Simulation summary

Within DFT (r2SCAN), H_i in amorphous InGaZnO$_{4}$ with a low mass density of 4.75 g/cm³ (H sitting 1.55 Å from the Zn it is bonded to, first O neighbour of H at 2.78 Å, defect in the -1 charge state) (remark: a learned potential made the glass; this method's wavenumbers just missed their lab check) is found to have a frequency of the highest harmonic H mode of 1772 cm-1 and a Bader charge on H of -0.40 e.